{"formula": "FeIn2TeO8", "sg": "Cmmm", "case": "at 600 K", "xc": "r2SCAN+U", "median free path of the heat carriers [nm]": 10, "v_median of heat-carrying phonons [km/s]": 3.5, "median phonon lifetime (heat-carrying modes) [ps]": 2.7}